Calculated properties

* HfO2 (Pca21), C on O's site next to Ta on Hf's site, in its lowest form at each charge: r2SCAN (remark: its two charges lie on unlike sites or axes; not checked against measurements) (3+/-) transition level above the valence band 1.99 eV, ∂(ε(+3/-1) − E$_{VBM}$)/∂P -2 meV/GPa, shift per unit pressure of the (+3/-1) trap depth measured from the conduction band edge, E$_C$ − E$_T$ 13 meV/GPa
* short-circuited capacitor of tetragonal P4mm BaTiO$_3$ (001) between a SrO-terminated SrRuO$_3$(001) bottom electrode and a SrO-terminated SrVO$_3$(001) top electrode, 17 cation planes thick, ending in TiO2, cubic perovskite SrRuO3 and cubic perovskite SrVO3 strained to fit the film, abrupt single-domain model, polarized away from the top interface, reached by spontaneous reversal from the opposite polarity, at the interface that the polarization points toward: r2SCAN+rVV10 (remark: not checked against measurements) distance between the film's outermost cation plane and the first electrode plane 1.87 Å, Δz$_{buckling}$ (first electrode layer) 0.11 Å, areal Bader charge density of the nearer half of the electrode 0.57 e/nm², mean QTAIM charge of the outermost O atoms in the film -1.32 e, signed distance from the film's outermost cation plane to its outermost oxygen atom (outward positive) -0.09 Å
* the reaction H2O* + O* → 2 OH* on Al/Ru-terminated RuAl(110): optB88-vdW//rev-vdW-DF2 (remark: the same calculation in rev-vdW-DF2 missed its lab check) E$_a$ relative to separately adsorbed reactants 0.30 eV
* MoSi2 (I4/mmm), cleavage through a sheet of Ni on Mo sites in the (001) plane, C11b structure, 2.44 Ni per nm² or 1 per 4 primitive cells of the plane, neutral cell, cut between atomic planes 1.33 Å apart, with Si outermost on both sides: PBEsol on rescaled r2SCAN geometries (remark: not checked against measurements) change in relaxed cleavage energy per nickel atom (energy of segregation from the crystal to the cleaved surface, negative means embrittlement) -2.04 eV, relative change in relaxed cleavage energy compared with the pristine crystal -15.2 %, relaxed work of separation W$_{sep}$ (both surfaces combined) 4.47 J/m²
* missing oxygen atom near the interface of o-HfO$_2$(100) on a-Al$_2$O$_3$, 3-coordinated site (all Al) in amorphous Al$_2$O$_3$, 5.1 Å away from interface 2: TASK (remark: one site in one model; a metastable level in HSE06; a lower structure may be missing; the same calculation in HSE06 missed its lab check) ε(+2/+1) above the valence band of orthorhombic-phase HfO$_2$ 2.64 eV
* gaseous InEt, name: ethylindium: binary-encounter-Bethe (BEB) theory on G0W0 levels//ωB97X-D3(BJ) (remark: not checked against measurements) total electron-impact ionization cross section at 8 eV 0.237 Å², total electron-impact ionization cross section at 10 eV 0.891 Å², total electron-impact ionization cross section at 12 eV 1.51 Å², total electron-impact ionization cross section at 15 eV 2.97 Å², total electron-impact ionization cross section at 20 eV 5.41 Å², total electron-impact ionization cross section at 30 eV 8.62 Å²
* non-crystalline Ga-Zn oxide of metal composition Ga:Zn = 2:1, O atom (bonded to 2 Ga and 1 Zn; 2.98 Å from the defect) at interstitial H (charge -1; as H on metal; nearest metals Zn at 1.6 Å, Zn at 1.7 Å, Zn at 2.8 Å, Ga at 3.0 Å and Zn at 3.1 Å): r2SCAN (remark: not checked against measurements; a learned potential made the glass; usually not the lowest form at this charge; without the cell's charged background, about 0.2 eV higher per unit of positive charge; with the core hole its sign may differ) initial-state ΔBE(O 1s) vs. the O mean in the defect-free film -0.06 eV, initial-state ΔBE(O 1s) vs. the same atom without the defect -0.01 eV
* thermal ALD of CuAl2 on Al/Cu-terminated θ-CuAl2(101) from [CuCl]3, then Al(C2H5)3, doses: 10 Pa for 2 s then 100 Pa for 10 s, with 5 s purges: a mean-field microkinetic model on optB88-vdW//rev-vdW-DF2 (worse than guessing on published processes) (remark: this model missed its lab check; growth may be false or begin too cold, as the functionals may put it too far downhill; growth from the precursor alone may be false; saturation is unsure, as dense layers rebuild the surface; self-limited growth, off the film's composition) net GPC (Al, 200 °C) 1.1 atoms/nm², net GPC (Cu, 200 °C) 13 atoms/nm²
* shorted FeCAP made of (001)-oriented Pca21 Hf$_{0.5}$Zr$_{0.5}$O$_2$ and Mo(110) electrodes, 8 cation planes thick, ordered alloy, bcc Mo strained to fit the film, abrupt single-domain model, polarization relative to cubic fluorite, Pt replacing the metal in the top electrode's first plane, P pointing toward the top interface: TASK on r2SCAN+rVV10 geometries (remark: not checked against measurements; an electrode reconstructed) out-of-plane electric field E$_{film}$ (negative if opposed to the polarization P) 8.5 MV/cm
* first intermediate in the aqueous cleavage of the Si-Si bond of SiF3-SiH3 (a cluster model of silicon) by water (helped by NH3), 3 further explicit waters, etchant at 1 mol/L, associative path; at this point: adduct: ωB97M-V/SMD//B3LYP-D4 WBI of the Si–Si bond to the leaving group 0.89, IAO partial charge of the central Si 1.62 e, net atomic charge of the leaving Si from IAO population analysis 0.28 e, Wiberg bond index (WBI) for the new Si-O bond 0.72
* the reaction Si3H8* → SiH3SiH2* + SiH3* on Ru/Si-terminated CsCl-type RuSi(110) precovered with 2.1 tmm per nm², 0.97 nm² cell, tmm: trimethylenemethane: harmonic transition-state theory on optB88-vdW//rev-vdW-DF2 (remark: the same calculation in rev-vdW-DF2 missed its lab check on clean surfaces' barriers; an adsorbate has partly split; it may split as it lands; the barrier may be far too high, as the path may not begin at the reactant's lowest pose; the layer rearranges into a higher form than its reference, and a lower one may exist) log₁₀ of the forward rate constant k$_f$ (s⁻¹) at 200 °C -4.7, log₁₀ of the forward rate constant k$_f$ (s⁻¹) at 300 °C -1.4, log₁₀ of the forward rate constant k$_f$ (s⁻¹) at 400 °C 0.9
* low quartz (silica), Sn$_\text{Si}$-Zr$_\text{Si}$ associate, charge +1, spin 1/2, about C1 symmetry, nucleus: Zr with 6 O at 1.89 to 2.74 Å, part of the defect, 2.33 Å from the atom with the most spin: DD-PBE0 on HSE06 geometries C$_Q$(⁹¹Zr) -71.6 MHz, Voronoi atomic spin population ρ -0.012 electrons
* Al$_2$Sc (Fd-3m), free-standing wire, 0.8 nm across and running along [110],, 15-atom Al$_{10}$Sc$_5$ repeat unit: PBEsol on rescaled r2SCAN geometries largest local magnetic moment on any atom 0.34 Bohr magnetons, min. on-site moment μ$_{min}$ (negative if antiparallel to μ$_{max}$) 0.00 Bohr magnetons, net total of the atom-resolved magnetic moments (15-atom cell) 1.07 Bohr magnetons
* HfZrO$_4$ (HZO) (Pc), N$_\text{O}$-Sr$_\text{Hf}$ associate, polar orthorhombic phase, Hf and Zr in alternate (001) planes, charge 0, spin 1/2, on the O site with 2 Hf and 1 Zr at a mean 2.11 Å, about C1 symmetry, nucleus: Zr with 6 O at 1.99 to 2.26 Å and 1 N at 2.19 Å, 2.19 Å from the atom with the most spin: HSE06 (remark: the isotropic part is numerically unsure by about 3 MHz; the isotropic part lacks core polarization) ⁹¹Zr isotropic hyperfine coupling constant 8.62 MHz
* amorphous In-Ga-Zn oxide (In:Ga:Zn = 1:3:6), O atom (of a hydroxyl; neighbours Zn at 1.90 Å (which has 4 O), Zn at 2.21 Å (5 O), In at 2.30 Å (6 O); H at 0.997 Å; 1.0 Å from the defect) at interstitial H (charge -1; as a hydroxyl; nearest metals Zn at 2.3 Å, Zn at 2.4 Å, Ga at 2.6 Å, Zn at 2.6 Å and In at 3.0 Å): r2SCAN (remark: such values missed their lab check; a learned potential made the glass; metals trap two of the electrons, and in HSE06 such forms are almost never as stable as charge +1; includes a lasting rearrangement of the glass; the sign means little, as η is near 1) oxygen-17 quadrupolar coupling C_Q -3.91 MHz, EFG asymmetry parameter η 0.95
* Au on the Si site near the interface of Si$_4$O$_5$N$_2$ on Si(001), 3.4 Å from interface 1 on the Si side: r2SCAN (remark: one site in one model) E$_t$ − E$_v$ (0/-1), Si 0.34 eV